Simulation summary

random fcc Ir0.5Pt0.5 alloy with an intrinsic stacking fault on (111), no solute enrichment or depletion by r²SCAN (remark: rough) → expansion normal to the fault 0.05 Å